AlN(0001), with three F for every four top Al atoms, surface Al atom (bonded to 3 N and F; 1.8 Å below the adsorbate-free surface's top heavy atom; one of 2 alike) beside intact adsorbed MeOH, coverage 1.00 per nm² by PBEsol ΔSCF on r2SCAN+rVV10 geometries (remark: its lab check passed, but had no case like this; the slab has an unscreened polarization field; the slab's own field lowers the top's lines by roughly 0.55 eV against the substrate's; a bond of the surface opens) -> ΔEB(Al 2p3/2) relative to the substrate line 0.96 eV